Simulation summary

Q: What does HSE06 give for C on N's site next to a vacancy of N in h-BN (P63/mmc) (at the measured lattice, charge +1, spin 1/2, about Cs symmetry, nucleus: B with 2 N at 1.43 to 1.44 Å and 1 C at 1.54 Å, 1.54 Å from the atom with the most spin) (remark: in a test radical the isotropic part was over 25% off the all-electron value)?
A: The a_iso(¹¹B) is -18.3 MHz and the A_dip(¹¹B) (A∥ = A_iso + 2A_dip) is -1.72 MHz.